Computed values

Calculations on the (10-10) surface of Au2In6Sn (P-3m1) (8.0 Å film) with HSE06 hybrid DFT (remark: doubtful: it includes the strain energy of another functional's geometry) yield a surface energy σ of 0.58 J/m^2.